Computed values

According to HSE06 on r2SCAN+rVV10 geometries, monoclinic (P21/c) ZrO2 with Ba on 6.25% of the cation sites and compensating vacancies on 3.12% of the O sites (clamped to the polar phase's (111) plane at +2% biaxial strain, in its own lowest orientation, one quasi-random Zr30Ba2O62 cell) (remark: not checked against measurements; the polar phase is strongly distorted) has a highest filled level relative to the polar Pca21 film's (aligned at the anions) of -0.22 eV and a lowest empty level relative to the polar Pca21 film's (aligned at the anions) of -0.10 eV.